Simulation summary

- TiSi$_{3}$C$_{4}$ [R3m], under an applied pressure of 8 GPa: HSE calculated smallest direct gap 2.374 eV
- Al$_{2}$In$_{4}$AsSb$_{5}$ [P3m1]: HISS calculated smallest direct gap 0.575 eV, hole mass (harmonic mean over directions) 0.148 m_e